Computed values

Calculations on the silver gold selenide Ag4AuSe2 [#9] with r2SCAN meta-GGA yield a shortest Au–Se bond length of 2.59 angstrom and a shortest Ag–Se bond length of 2.61 angstrom.

With HSE06 hybrid DFT, we obtain for the cerium neptunium sulfide Ce4NpS10 [#87] a theoretical band gap of 1.73 eV.

With r2SCAN meta-GGA, we obtain for Ca2HfTaP4 [P2/m] a resistivity × MFP, worst axis of 42.3 ×10⁻¹⁶ Ω m².

With r2SCAN+U+rVV10, we obtain for Tl2VBr4F2 [#139] a per-atom electron population of the occupied Br(4p) states of 5.3, a centre of gravity of the occupied Br 4p states with respect to the top of the valence band of -1.96 eV, a per-atom electron population of the occupied F(2p) states of 5.5 and a centre of gravity of the occupied F 2p states with respect to the top of the valence band of -4.95 eV.

Calculations on Rb3Cd2Cl2F5 [#139] with r2SCAN meta-GGA yield a second-order elastic constant C11 of 80.5 GPa, a second-order elastic constant C12 of 30.8 GPa, a second-order elastic constant C13 of 15.1 GPa, a second-order elastic constant C33 of 55.1 GPa, a second-order elastic constant C44 of 9.4 GPa and a second-order elastic constant C66 of 25.7 GPa.

With r2SCAN meta-GGA, we obtain for ZnInGa intermetallic [#216] a DOS(E_F) of 0.34 per eV per atom.

Calculations on TiIrZnAl intermetallic [#216] with r2SCAN shifted to the HSE06 gap yield a refractive index in the long-wavelength limit of 4.71, a high-frequency dielectric constant ε_∞ of 22.2, a 589 nm refractive index of 6.27, a lowest photon energy with direct absorption coefficient α_dir ≥ 1 μm⁻¹ of 1.44 eV, a theoretical E_onset − E_g of 0.72 eV and a lowest photon energy with direct absorption coefficient α_dir ≥ 10 μm⁻¹ of 1.56 eV.

With r2SCAN meta-GGA, we obtain for HfVFe intermetallic [#74] a total magnetic moment per atom of 0.16 Bohr magnetons per atom.

With r2SCAN meta-GGA, we obtain for Rh2AgSn intermetallic [#225] a Rh-4d N(E_F) per eV per Rh atom of 0.66, an Ag-4d N(E_F) per eV per Ag atom of 0.070, a Sn-5s N(E_F) per eV per Sn atom of 0.022 and a Sn-5p N(E_F) per eV per Sn atom of 0.11.

With r2SCAN meta-GGA, we obtain for Ni4Al [I4/m] a volume per atom of 10.9 Å3/atom.

Calculations on SrMg2Cu4 intermetallic [#140] with r2SCAN meta-GGA yield a resistivity × MFP, worst axis of 15.1 ×10⁻¹⁶ Ω m².

Calculations on KAlH4P4O14 [#2] with r2SCAN+rVV10 yield a per-atom electron population of the occupied P(3p) states of 1.1, a centre of gravity of the occupied P 3p states with respect to the top of the valence band of -5.45 eV, a per-atom electron population of the occupied O(2p) states of 5.0 and a centre of gravity of the occupied O 2p states with respect to the top of the valence band of -2.88 eV.

Calculations on La4ON3 [#65] with r2SCAN meta-GGA yield a formation enthalpy of -1.97 eV atom⁻¹.

Calculations on germanium monoxide [#87] with r2SCAN+rVV10 shifted to the HSE06 gap yield a refractive index in the long-wavelength limit of 2.27, a high-frequency dielectric constant ε_∞ of 5.14, a 589 nm refractive index of 2.45, a Δn(λ → ∞) of 0.200, an optical birefringence at 589 nm of 0.222 and a lowest photon energy with direct absorption coefficient α_dir ≥ 1 μm⁻¹ of 2.52 eV. Experiment gives GeO (amorphous) a refractive index of 1.78.

With r2SCAN meta-GGA, we obtain for the bismuth gold oxide BiAuO2 [#194] an energy above the convex hull of 140 meV per atom, an atomisation energy per atom of 3.57 eV atom⁻¹, a ρ_calc of 9.87 g cm⁻³ and a formation energy per atom including spin-orbit coupling of -0.593 eV atom⁻¹.

Calculations on BaMn2AsN2 [#2] with r2SCAN meta-GGA yield a shear modulus of 19.6 GPa, a Young's modulus E of 50.3 GPa, a Poisson's ratio σ of 0.28, a ρ_calc of 4.95 g cm⁻³, a bulk modulus −V(∂P/∂V) of 28.6 GPa and a universal anisotropy factor A_U of 4.0.

Calculations on Ir2Zn3Sn2 intermetallic [#194] with r2SCAN meta-GGA yield a mean Bader effective charge Q_B of Ir of -1.31 e, a mean Bader effective charge Q_B of Zn of 0.41 e and a mean Bader effective charge Q_B of Sn of 0.69 e.

Calculations on LaCu [Pnma] with r2SCAN meta-GGA yield an EFG tensor eigenvalue V_zz for La of 8.15 ×10²¹ V/m², an electric field gradient asymmetry η at the lanthanum nucleus of 0.24, an absolute value of the nuclear quadrupole coupling constant of lanthanum of 40.6 MHz, a frequency of the uppermost La NQR line of 8.64 MHz, an EFG tensor eigenvalue V_zz for Cu of -6.39 ×10²¹ V/m² and an electric field gradient asymmetry η at the copper nucleus of 0.21.

With r2SCAN meta-GGA, we obtain for LuOs2Al10 intermetallic [#63] a DOS(E_F) of 0.26 per eV per atom.

With r2SCAN meta-GGA, we obtain for CaZrRh2 intermetallic [#123] a formation enthalpy of -0.72 eV atom⁻¹.

With r2SCAN meta-GGA, we obtain for YMgAu4 [C2/m] a theoretical band gap including spin-orbit coupling of 0.00 eV.

With r2SCAN+rVV10, we obtain for Ba8RhPt2 [C2/m] a volume per atom of 46.5 Å3/atom.

With r2SCAN meta-GGA, we obtain for the nickel gallium americium sulfide NiGaAm3S7 [#173] an energy separation between the spin-up and spin-down valence band maxima of 0.43 eV and an energy of the other spin channel's band edge above the conduction band minimum of 0.93 eV.

With r2SCAN meta-GGA, we obtain for the sodium mercury fluoride Na4HgF7 [#8] a shortest Hg–F bond length of 2.07 angstrom and a shortest Na–F bond length of 2.12 angstrom.